At the PBE0-D3(BJ) on r2SCAN+rVV10 geometries level, the reaction Si-OH + H2O → Si-OH + H2O of one molecule with one Si-OH bond in SiO₂ glass with six Si atoms per OH group (represented by Si₃₆O₇₅H₆) (r(Si–O) = 1.61 Å, θ(Si–O–H) = 120°, one bond selected for low E_TS, attacked Si CN = 4 (O), leaving O CN = 1 (H) + 1 (Si)) (remark: not checked against measurements; the glass is a bond-switching model) shows an encounter complex energy relative to the infinitely separated molecule and glass of -0.76 eV.
According to r2SCAN+rVV10, the reaction Si-CH3 + NH3 → Si-NH2 + CH4 of one molecule with one Si-CH3 bond in organosilicate glass (SiCOH) with two methyl groups to three Si (modelled as Si27C18O45H54) (at one 1.84 Å bond picked as typical, with the attacked Si bonded to 3 O and 1 C, and the leaving C to 3 H and 1 Si at angles of 109°, 110° and 113° to the bond) (remark: not checked against measurements; the glass is a bond-switching model) has an encounter complex energy relative to the infinitely separated molecule and glass of -0.30 eV.
At the PBE0-D3(BJ) on r2SCAN+rVV10 geometries level, the reaction Si-O + NH3 → Si-NH2 + H-O of one molecule with one Si-O bond in organosilicate glass (SiCOH) with one methyl group to each Si (modelled as Si22C22O33H66) (at one 1.65 Å bond picked for a low transition state and for a low product, with the attacked Si bonded to 3 O and 1 C, and the leaving O to 2 Si at an angle of 128° to the bond) (remark: not checked against measurements; the glass is a bond-switching model) shows an encounter complex energy relative to the infinitely separated molecule and glass of -0.19 eV.
At the r2SCAN+rVV10 level, the reaction Si-CH3 + H2O → Si-OH + CH4 of one molecule with one Si-CH3 bond in organosilicate glass (SiCOH) with one methyl group to three Si (modelled as Si30C10O55H30) (at one 1.83 Å bond picked as typical, with the attacked Si bonded to 3 O and 1 C, and the leaving C to 3 H and 1 Si at angles of 110°, 111° and 111° to the bond) (remark: not checked against measurements; the glass is a bond-switching model) shows an encounter complex energy relative to the infinitely separated molecule and glass of -0.47 eV.
According to r2SCAN+rVV10, the reaction Sr-O + H2O → Sr-OH + H-O of one molecule with one Sr-O bond in amorphous SrTiO3 (at one 2.41 Å bond picked for a low product, with the attacked Sr bonded to 7 O, and the leaving O to 1 Ti and 3 Sr at angles of 98°, 112° and 116° to the bond) (remark: not checked against measurements; a learned potential made the glass; other bonds change too; the search is unsure in glasses with a metal) has an encounter complex energy relative to the infinitely separated molecule and glass of -1.22 eV.
According to rev-vdW-DF2 on r2SCAN+rVV10 geometries, the reaction Si-H + HF → Si-F + H2 of one molecule with one Si-H bond in hydrogenated a-SiCN containing 39 atom % H (Si₃₆N₂₂C₂₈H₅₄ supercell) (local environment of one 1.5 Å bond selected for an energetically low transition state: target Si linked to 1 H, 2 N and 1 C, outgoing H to 1 Si) (remark: not checked against measurements; the glass is a bond-switching model) has an encounter complex energy relative to the infinitely separated molecule and glass of -0.32 eV.
According to r2SCAN+rVV10, the reaction Hf-O + H2 → Hf-H + H-O of one molecule with one Hf-O bond in amorphous HfSiO4 (at one 2.1 Å bond picked for a low transition state, with the attacked Hf bonded to 5 O, and the leaving O to 3 Hf at angles of 97° and 108° to the bond) (remark: not checked against measurements; a learned potential made the glass; the search is unsure in glasses with a metal) has an encounter complex energy relative to the infinitely separated molecule and glass of -0.06 eV.
At the PBE0-D3(BJ) on r2SCAN+rVV10 geometries level, the reaction Si-CH3 + H2 → Si-H + CH4 of one molecule with one Si-CH3 bond in Si₄₀C₄₄H₆₀ model of a-SiC:H at 42 at% H (at a representative 1.88 Å Si–C bond, with the attacked Si coordinated by 4 C, and the leaving C by 3 H and 1 Si at 106°, 108° and 120° to that bond) (remark: not checked against measurements; the glass is a bond-switching model) shows an encounter complex energy relative to the infinitely separated molecule and glass of 0.06 eV.
According to r2SCAN+rVV10, the reaction Si-H + HF → Si-F + H2 of one molecule with one Si-H bond in amorphous silicon nitride with 20 at.% incorporated H (SiN:H, simulated as Si₄₄N₆₂H₂₆) (single 1.47 Å bond chosen as typical, d(Si–H) = 1.47 Å and d(Si–N) = 1.72, 1.75, 1.85 Å at the attacked Si, leaving H coordinated to 1 Si) (remark: not checked against measurements; the glass is a bond-switching model; other bonds change too) has an encounter complex energy relative to the infinitely separated molecule and glass of -0.18 eV.
According to PBE0-D3(BJ) on r2SCAN+rVV10 geometries, the reaction Si-O + H2O → Si-OH + H-O of one molecule with one Si-O bond in amorphous MgSiO3 (at one 1.6 Å bond picked for a low transition state, with the attacked Si bonded to 4 O, and the leaving O to 1 Si and 3 Mg at angles of 116°, 118° and 139° to the bond) (remark: not checked against measurements; a learned potential made the glass; other bonds change too; the search is unsure in glasses with a metal; counted from a lower form of the glass) has an encounter complex energy relative to the infinitely separated molecule and glass of -1.18 eV.
According to PBE0-D3(BJ) on r2SCAN+rVV10 geometries, the reaction Si-O + H2 → Si-H + H-O of one molecule with one Si-O bond in phosphosilicate glass (PSG) with P:Si = 1:8 (Si₃₂P₄O₇₄ model) (local geometry of one site selected for a low transition state: Si–O 1.63 Å, Si–O–Si 127°, 4 O nearest neighbours at the attacked Si, 2 Si at the leaving O) (remark: not checked against measurements; the glass is a bond-switching model) has an encounter complex energy relative to the infinitely separated molecule and glass of -0.13 eV.
According to r2SCAN on r2SCAN+rVV10 geometries, the reaction Si-N + HF → Si-F + H-N of one molecule with one Si-N bond in hydrogenated a-SiCN containing 21 atom % H (Si₄₆N₃₂C₂₆H₂₈ supercell) (one representative 1.79 Å bond, attacked Si coordinated by 3 N and 1 C, leaving N by 3 Si at 116° and 120° to that bond) (remark: not checked against measurements; the glass is a bond-switching model; this glass's gap and easiest reactions may be those of defects) has an encounter complex energy relative to the infinitely separated molecule and glass of -0.56 eV.
According to rev-vdW-DF2 on r2SCAN+rVV10 geometries, the reaction Si-F + H2 → Si-H + HF of one molecule with one Si-F bond in amorphous fluorinated silicon oxide (SiOF) with 7 at.% fluorine (simulation cell Si₃₆F₈O₆₈) (one site selected as typical, initial bond length 1.59 Å, attacked Si linked to 1 F and 3 O, leaving-group F to 1 Si) (remark: not checked against measurements; the glass is a bond-switching model) has an encounter complex energy relative to the infinitely separated molecule and glass of -0.10 eV.
At the rev-vdW-DF2 on r2SCAN+rVV10 geometries level, the reaction Si-N + HF → Si-F + H-N of one molecule with one Si-N bond in SiBCN glass (H atomic fraction 8%, model stoichiometry Si₂₈B₂₄N₅₄C₈H₁₀) (for one 1.74 Å Si–N linkage taken as typical, its attacked Si having 4 bonds to N and its outgoing N having 1 to B and 2 to Si, at 116° and 121° to the linkage) (remark: not checked against measurements; the glass is a bond-switching model; other bonds change too; this glass's gap and easiest reactions may be those of defects) shows an encounter complex energy relative to the infinitely separated molecule and glass of 0.16 eV.
At the PBE0-D3(BJ) on r2SCAN+rVV10 geometries level, the reaction As-Se + H2O → As-OH + H-Se of one molecule with one As-Se bond in As₂Se₃ in the amorphous state (at one 2.4 Å bond picked as typical, with the attacked As bonded to 3 Se, and the leaving Se to 1 Se and 1 As at an angle of 97° to the bond) (remark: not checked against measurements; a learned potential made the glass) shows an encounter complex energy relative to the infinitely separated molecule and glass of -0.51 eV.
According to rev-vdW-DF2 on r2SCAN+rVV10 geometries, the reaction Si-O + H2O → Si-OH + H-O of one molecule with one Si-O bond in Si₄₂C₁₀O₆₄ model of amorphous silicon oxycarbide containing 9 at.% carbon and no hydrogen (site selected as typical, Si–O distance 1.63 Å, first shell of 4 O for the attacked Si and 2 Si for the leaving O, Si–O–Si = 134°) (remark: not checked against measurements; the glass is a bond-switching model) has an encounter complex energy relative to the infinitely separated molecule and glass of -0.03 eV.
At the r2SCAN on r2SCAN+rVV10 geometries level, the reaction Si-H + H2O → Si-OH + H2 of one molecule with one Si-H bond in amorphous silicon nitride with excess silicon and 13 at.% incorporated H (SiN:H, simulated as Si₅₂N₅₆H₁₆) (at one 1.49 Å bond picked for a low transition state and for a low product, with the attacked Si bonded to 2 H and 2 N, and the leaving H to 1 Si) (remark: not checked against measurements; the glass is a bond-switching model) shows an encounter complex energy relative to the infinitely separated molecule and glass of -0.28 eV.
At the PBE0-D3(BJ) on r2SCAN+rVV10 geometries level, the reaction Zr-O + HCl → Zr-Cl + H-O of one molecule with one Zr-O bond in ZrO₂ in the amorphous state (local geometry of one site selected for a low transition state: Zr–O 2 Å, Zr–O–Zr 146°, 6 O nearest neighbours at the attacked Zr, 2 Zr at the leaving O) (remark: not checked against measurements; a learned potential made the glass; other bonds change too; the search is unsure in glasses with a metal) shows an encounter complex energy relative to the infinitely separated molecule and glass of 0.81 eV.
At the r2SCAN+rVV10 level, the reaction Ge-O + HF → Ge-F + H-O of one molecule with one Ge-O bond in GeO₂ in the amorphous state (for one 1.77 Å Ge–O bond selected for low product energy, attacked Ge coordinated by 4 O, leaving O by 2 Ge, Ge–O–Ge angle 114°) (remark: not checked against measurements; a learned potential made the glass) shows an encounter complex energy relative to the infinitely separated molecule and glass of -0.46 eV.
According to PBE0-D3(BJ) on r2SCAN+rVV10 geometries, the reaction Ti-O + H2O → Ti-OH + H-O of one molecule with one Ti-O bond in TiSi₂O₆ in the amorphous state (at one 2.18 Å bond selected for low transition-state and product energies, attacked Ti coordinated by 6 O, leaving O by 3 Ti, Ti–O–Ti angles of 92° and 98° to the breaking bond) (remark: not checked against measurements; a learned potential made the glass; other bonds change too; the search is unsure in glasses with a metal) has an encounter complex energy relative to the infinitely separated molecule and glass of -0.99 eV.
According to r2SCAN on r2SCAN+rVV10 geometries, the reaction Si-O + HF → Si-F + H-O of one molecule with one Si-O bond in Si₄O₅N₂ in the amorphous state (attack on Si bonded to 2 O and 2 N, cleaving one typical 1.61 Å bond to O that bridges 2 Si at 167°) (remark: not checked against measurements; a learned potential made the glass) has an encounter complex energy relative to the infinitely separated molecule and glass of -0.26 eV.
According to rev-vdW-DF2 on r2SCAN+rVV10 geometries, the reaction Al-N + NH3 → Al-NH2 + H-N of one molecule with one Al-N bond in AlN in the amorphous state (at one 1.86 Å bond picked for a low product, with the attacked Al bonded to 4 N, and the leaving N to 4 Al at angles of 94°, 101° and 139° to the bond) (remark: not checked against measurements; a learned potential made the glass; other bonds change too; the search is unsure in glasses with a metal; includes a lasting rearrangement of the glass) has an encounter complex energy relative to the infinitely separated molecule and glass of 1.08 eV.
According to PBE0-D3(BJ) on r2SCAN+rVV10 geometries, the reaction Y-O + H2O → Y-OH + H-O of one molecule with one Y-O bond in amorphous Y2Si2O7 (at one 2.19 Å bond picked as typical, with the attacked Y bonded to 7 O, and the leaving O to 1 Si and 2 Y at angles of 108° and 141° to the bond) (remark: not checked against measurements; a learned potential made the glass; other bonds change too; the search is unsure in glasses with a metal) has an encounter complex energy relative to the infinitely separated molecule and glass of 0.32 eV.
At the r2SCAN on r2SCAN+rVV10 geometries level, the reaction B-O + H2O → B-OH + H-O of one molecule with one B-O bond in borosilicate glass with four B to 15 Si (modelled as Si30B8O72) (at one 1.37 Å bond picked for a low transition state, with the attacked B bonded to 3 O, and the leaving O to 1 B and 1 Si at an angle of 124° to the bond) (remark: not checked against measurements; the glass is a bond-switching model) shows an encounter complex energy relative to the infinitely separated molecule and glass of -0.39 eV.
At the r2SCAN+rVV10 level, the reaction B-O + H2O → B-OH + H-O of one molecule with one B-O bond in borophosphosilicate glass with three B and two P to 14 Si (modelled as Si28B6P4O75) (at one 1.35 Å bond picked as typical, with the attacked B bonded to 3 O, and the leaving O to 1 B and 1 Si at an angle of 142° to the bond) (remark: not checked against measurements; the glass is a bond-switching model) shows an encounter complex energy relative to the infinitely separated molecule and glass of -0.58 eV.
At the rev-vdW-DF2 on r2SCAN+rVV10 geometries level, the reaction Si-N + H2 → Si-H + H-N of one molecule with one Si-N bond in Si₃N₄ in the amorphous state (for cleavage of one 1.66 Å bond chosen for its low transition- and final-state energies, with attack on Si bound to 4 N and the leaving N bridging 2 Si at 113°) (remark: not checked against measurements; a learned potential made the glass) shows an encounter complex energy relative to the infinitely separated molecule and glass of 1.60 eV.
At the rev-vdW-DF2 on r2SCAN+rVV10 geometries level, the reaction Si-O + HCl → Si-Cl + H-O of one molecule with one Si-O bond in carbon-bridged OSG (SiCOH) with bridging CH₂:O = 1:3 (model Si₃₂C₁₆O₄₈H₃₂) (at one 1.63 Å bond selected for a low product energy, attacked Si coordinated by 3 O and 1 C, leaving O by 2 Si, Si–O–Si angle 148°) (remark: not checked against measurements; the glass is a bond-switching model) shows an encounter complex energy relative to the infinitely separated molecule and glass of -0.11 eV.
According to r2SCAN on r2SCAN+rVV10 geometries, the reaction Mg-O + H2O → Mg-OH + H-O of one molecule with one Mg-O bond in CaMgSi₂O₆ in the amorphous state (at one 1.97 Å bond picked as typical, with the attacked Mg bonded to 6 O, and the leaving O to 1 Si, 1 Mg and 1 Ca at angles of 101° and 129° to the bond) (remark: not checked against measurements; a learned potential made the glass; other bonds change too; the search is unsure in glasses with a metal) has an encounter complex energy relative to the infinitely separated molecule and glass of -0.85 eV.
At the PBE0-D3(BJ) on r2SCAN+rVV10 geometries level, the reaction Al-O + HF → Al-F + H-O of one molecule with one Al-O bond in Al₂O₃ in the amorphous state (for cleavage of one 1.85 Å bond selected for a low transition-state energy, where the attacked Al has 5 O neighbors and the departing O has 3 Al neighbors, with angles of 92° and 145° to the bond at that O) (remark: not checked against measurements; a learned potential made the glass; the search is unsure in glasses with a metal) shows an encounter complex energy relative to the infinitely separated molecule and glass of -0.41 eV.
According to rev-vdW-DF2 on r2SCAN+rVV10 geometries, the reaction Si-Si + H2O → Si-OH + H-Si of one molecule with one Si-Si bond in hydrogenated amorphous silicon, with 10% H (modelled as H12Si108) (at one 2.37 Å bond picked as typical, with the attacked Si bonded to 4 Si, and the leaving Si to 4 Si at angles of 90°, 96° and 116° to the bond) (remark: not checked against measurements; a learned potential made the glass; some cells of the glass have a lower form) has an encounter complex energy relative to the infinitely separated molecule and glass of 1.33 eV.
According to PBE0-D3(BJ) on r2SCAN+rVV10 geometries, the reaction Si-O + H2O → Si-OH + H-O of one molecule with one Si-O bond in Al₂SiO₅ in the amorphous state (site selected as typical, Si–O distance 1.6 Å, first shell of 4 O for the attacked Si and 2 Si for the leaving O, Si–O–Si = 137°) (remark: not checked against measurements; a learned potential made the glass; other bonds change too; the search is unsure in glasses with a metal) has an encounter complex energy relative to the infinitely separated molecule and glass of -0.60 eV.
According to r2SCAN+rVV10, the reaction Si-Si + HF → Si-F + H-Si of one molecule with one Si-Si bond in amorphous SiO_x (x = 1.75) in a supercell of composition Si₄₀O₇₀ (at one 2.35 Å bond picked for a low product, with the attacked Si bonded to 3 O and 1 Si, and the leaving Si to 3 O and 1 Si at angles of 106°, 111° and 113° to the bond) (remark: not checked against measurements; the glass is a bond-switching model) has an encounter complex energy relative to the infinitely separated molecule and glass of -0.51 eV.